{"compound": "OsAl", "space_group": "Pm-3m", "system": "dissolved V, Δμi ≤ 0 and vacancy E_f ≥ 0 as the only bounds on the rich limits, no limits from other compounds", "method": "r²SCAN", "remark": "this method missed its lab check; this route is in doubt", "equilibrium Ea for Os-vacancy-assisted diffusion from the ground-state site, Os-rich [eV]": 5.44, "Os-rich equilibrium activation enthalpy of diffusion via V_Al, with its most stable site as the zero of energy [eV]": 7.12, "Al-rich equilibrium activation enthalpy of diffusion via V_Os, with its most stable site as the zero of energy [eV]": 2.80, "equilibrium Ea for Al-vacancy-assisted diffusion from the ground-state site, Al-rich [eV]": 8.02}